PBEsol predicts that PtPd3Ge2Si2 (space group Pm) has a mean Pd–neighbor distance (10 nearest neighbors) of 2.690 Å.